Simulation summary

[HSE06 ΔSCF] amorphous HfO2 film on amorphous Al2O3, Hf atom (bonded to 6 O at 2.02 to 2.54 Å; 2.1 Å from the defect's centre; 4.7 Å into the amorphous HfO2 from the interface) at an O vacancy (charge +1; spin moment 1 μB; 3.1 Å into the amorphous HfO2 from the interface) in a stack (remark: atoms' shifts narrowly missed their lab check; one small model of the interface; the mean of any spin-split line; includes a move of the unpaired electrons, which photoemission may not show; the frozen core made Hf's shifts 21% too large in test molecules): Hf 4f BE shift vs. the same atom without the defect = 0.29 eV
[HSE06 ΔSCF on r²SCAN geometries] HfZrO4 (Pc), vacancy of O next to a vacancy of O, polar orthorhombic phase, Hf and Zr in alternate (001) planes, charge -2, on the O site with 2 Hf at 2.04 to 2.13 Å and 1 Zr at 2.17 Å and the O site with 2 Hf at 2.13 to 2.25 Å and 2 Zr at 2.13 to 2.26 Å, atom: Hf with 5 O at 2.09 to 2.31 Å, 1.9 Å from the defect (remark: such values missed their lab check, which had only other elements; the frozen core may make Hf's shifts 10 to 20% too large): change in hafnium 4f binding energy from its perfect-crystal value = -1.66 eV